DFT results

Ni<sub>2</sub>CaP<sub>4</sub> (100) surface [Fddd], 3.8-Å-thick slab by HISS (remark: doubtful: it includes the strain energy of another functional's geometry) => surface energy γ 0.82 J/m^2
PdTcO<sub>4</sub> [P2<sub>1</sub>/c] by AM05 (remark: doubtful: it includes the strain energy of another functional's geometry) => E<sub>f</sub> -1.02 eV/atom
BiAgSr (11-20) surface [P6<sub>3</sub>mc], 7.3-Å-thick slab by HSE06 => electron affinity (EA) 3.62 eV
TiSiNbGe<sub>3</sub> [C2] by PET-OMat-S (machine-learned potential) => wavenumber of the lowest-lying optical phonon at the Brillouin zone centre (negative if imaginary) 112.1 cm-1
NiAs-type scandium monotelluride [P6<sub>3</sub>/mmc], Hf<sub>Sc</sub>, substitution level 1/24 by r2SCAN => lattice constant a 4.143 Å, unit cell dimension c 6.890 Å, average distance from the impurity site to the 6 nearest atoms 2.938 Å, per-atom volume change ΔV/V<sub>0</sub> -0.370 %
Ta<sub>2</sub>PtS<sub>4</sub>Se<sub>2</sub> [C2/m], two-dimensional structure, 1L nanosheet by rVV10 => vacuum work function 5.29 eV
GaZn<sub>2</sub>Sc<sub>3</sub> [P-3m1], Ti<sub>Sc</sub> (8-fold site), substitution level 1/18 by r2SCAN+D3(BJ) => density of states within about 0.4 eV of the Fermi energy 0.631 states/eV per atom
CoMoTiHf (110) surface [F-43m], 8.8-Å-thick slab by LDA (remark: doubtful: it includes the strain energy of another functional's geometry) => surface energy γ 2.73 J/m^2